Computed values

Sb substituting for As (next to 1 Al and 3 Ga) in Ga3Al2PAs4 (Cm) (1 in 12) was studied in r²SCAN, where its lattice constant a equals 6.929 Å, its lattice constant b equals 20.02 Å, its lattice constant c equals 4.003 Å, its mean distance from the doped site to its 4 nearest neighbours equals 2.595 Å and its change in volume per atom equals 1.672 %.
Within r²SCAN, GaPt3Fe (#15) is found to have a lattice constant a of 4.490 Å, a lattice constant b of 14.84 Å, a lattice constant c of 4.491 Å, a density of 16.17 g/cm³, a mean distance to the nearest neighbour of 2.607 Å and a β of the conventional cell of 102.8 °.
GeSi5 (#186) was studied in HSE06, where its lattice constant a equals 3.852 Å and its lattice constant c equals 19.09 Å.
Within HSE06, Al3B2As5 (#160) is found to have a lattice constant a of 3.755 Å, a lattice constant c of 47.09 Å, a density of 4.134 g/cm³, a mean distance to the nearest neighbour of 2.231 Å and a shortest distance between two atoms of 2.072 Å.
Within GGA-PBEsol, Pd3RhTe6 (#146) is found to have a lattice constant a of 7.071 Å and a lattice constant c of 16.15 Å.
Within r²SCAN, a germanium-for-gallium substitution (GeGa) (site 6 of 7) in Ga7P6As (#160) (1 out of 21) is found to have a lattice constant a of 3.884 Å, a lattice constant c of 66.58 Å, a mean distance from the doped site to its 4 nearest neighbours of 2.445 Å and a change in volume per atom of 0.559 %.
Ca2SnO4 (Imma) was studied in r²SCAN, where its lattice constant a equals 6.476 Å, its lattice constant b equals 6.646 Å and its lattice constant c equals 9.519 Å.
A sodium-for-molybdenum substitution (NaMo) (6-fold site) in beta′-MoO3 (1 out of 8) was studied in r²SCAN, where its lattice constant a equals 7.360 Å, its lattice constant b equals 7.733 Å, its lattice constant c equals 10.89 Å, its mean distance from the doped site to its 6 nearest neighbours equals 2.314 Å and its change in volume per atom equals 3.315 %.